Simulation summary

formula	space group	case	functional	remark	result
S_N defect in a freestanding h-BN monolayer	-	-	r2SCAN+rVV10 with spin–orbit coupling	such values missed their lab check	transition level above valence band (+1/0) 2.69 eV; transition level relative to the vacuum level (+1/0) -3.35 eV; transition level above valence band (0/-1) 4.30 eV; transition level relative to the vacuum level (0/-1) -1.74 eV
aqueous [Co(NH3)4(H2O)2]³⁺	-	octahedral, singlet	B3LYP-D4/C-PCM with 12 explicit outer waters	-	mean bond length from Co to ammonia 1.954 Å; mean bond length from Co to water 1.964 Å; number of hydrogen bonds donated to the outer waters 9; number of hydrogen bonds accepted from the outer waters 0.00
HNMe2 adsorbed on hydroxylated rutile SnO2(110), with 4.7 terminal OH and 4.7 bridging OH per nm²	-	associative (non-dissociative) adsorption at 0.78 nm⁻²	r2SCAN+rVV10	not checked against measurements; depends on the slab's thickness	adsorption energy (negative if bound) -0.71 eV
HfIrGe	Pnma	r2SCAN structure, axes b < a < c	PBEsol	-	ballistic conductance per area (across the (111) plane) 0.385 ×10¹⁵ S/m²
pair of neutral Cs and Lu atoms in vacuum	-	lowest-energy state found, classical scattering from the repulsive branch, as a function of c.m. collision energy	scalar-relativistic Hartree-Fock	not checked against measurements	momentum-transfer cross section (at 100 eV) 6.19 Å²; momentum-transfer cross section (at 300 eV) 3.80 Å²; momentum-transfer cross section (at 1000 eV) 2.11 Å²; momentum-transfer cross section (at 3000 eV) 1.18 Å²
unmodified (10-10) surface of B4-type (wurtzite) ZnO	-	top Zn atom (originally bonded to 3 O) carrying 1 tfac (the surface has 1 H on its O atoms; tfac = trifluoroacetylacetonate), 1.34 nm² supercell	r2SCAN+rVV10	-	Bader charge of the Zn atom 1.37 e; total Bader charge of the ligands -0.76 e; outward displacement of the Zn atom 0.43 Å; length of the Zn atom's shortest bond to the surface 1.94 Å; number of the Zn atom's remaining bonds to the surface 3
amorphous phase of Ta2O5	-	one N2 molecule, static, min.-energy site, 1 cell, d(center–nearest atom) = 2.29 Å in pristine glass, min. contact d(N···O) = 2.47 Å	r2SCAN+rVV10	a learned potential made the glass	harmonic wavenumber of the guest with the glass held still (highest mode) 2500 cm-1; harmonic wavenumber of the guest with the glass held still (2nd highest mode) 260 cm-1; harmonic wavenumber of the guest with the glass held still (3rd highest mode) 240 cm-1; harmonic wavenumber of the guest with the glass held still (4th highest mode) 220 cm-1; harmonic wavenumber of the guest with the glass held still (5th highest mode) 200 cm-1; harmonic wavenumber of the guest with the glass held still (6th highest mode) 130 cm-1
amorphous SiO2 surface with an OH density of 4.1 nm⁻²	-	etch step (*O)3SiF + HF(g) + H2O(g) → (*O)2SiF2 + *OH + H2O(g) (HF breaking the Si-O back bond, with H2O as the proton's relay), initial bond lengths at one Si site: Si–F 1.58 Å, Si–O 1.60, 1.61, 1.63 Å, cell area 1.45 nm²	ωB97M-V//r2SCAN+rVV10 with a CCSD(T) cluster correction	not checked against measurements; one patch of a glass that a learned potential made; one site of one small amorphous model; the reference surface relaxed to a lower form; the surface is metastable, as it has a lower form	co-adsorption energy of both molecules before reaction (negative if bound) -1.16 eV; reaction energy (from the separated reactants to the separated products) -1.32 eV; reaction energy (from the separated reactants to the adsorbed products, before desorption) -1.97 eV; desorption energy of the gaseous product 0.65 eV
ZnO (space group P63mc) doped with 2.6×10²¹ cm⁻³ Br (6.25% of the O sublattice)	-	periodically doped with neutral impurities, r2SCAN cell parameters from before doping, excluding SOC	HSE06 on r2SCAN geometries	not checked against measurements	shift of the valence band edge on doping (aligned at the host's cores) -0.006 eV; spectral weight kept by the valence band edge 84 %; share of the valence band edge on Br 1.6 %; shift of the conduction band edge on doping (aligned at the host's cores) -0.259 eV; spectral weight kept by the conduction band edge 92 %; share of the conduction band edge on Br 1.7 %
reaction RhCl3* + AlI2* → AlClI2* + RhCl2* on the Al/Rh-terminated RhAl(110) surface	-	-	harmonic transition-state theory on RPBE//rev-vdW-DF2	a pose with a barely broken bond is lower; close to its periodic image, so may depend on the cell's size	log10 of the forward rate constant in s⁻¹ (200 °C, per site at unit coverages) 9.0; log10 of the forward rate constant in s⁻¹ (300 °C, per site at unit coverages) 9.6; log10 of the forward rate constant in s⁻¹ (400 °C, per site at unit coverages) 10.0; log10 of the backward rate constant in s⁻¹ (300 °C, per site at unit coverages) 1.4
gas-phase reaction AsMe2(NHtBu) → AsMe2 + NHtBu	-	-	a collision-limit estimate on ωB97M-V//PBE0-D3(BJ)	not checked against measurements	log10 of an upper bound on the high-pressure rate constant in s⁻¹ (200 °C) -9.3; log10 of an upper bound on the high-pressure rate constant in s⁻¹ (300 °C) -4.2; log10 of an upper bound on the high-pressure rate constant in s⁻¹ (400 °C) -0.6
hydroxylated α-Al2O3(0001) (15.3 bridging OH per nm²) with adsorbed NH	-	coverage 0.73 per nm², reacted: NH2 (with H from the surface, on O)	r2SCAN+rVV10	not checked against measurements; other products may be lower	reactive adsorption energy from the gas (negative if exothermic) -2.05 eV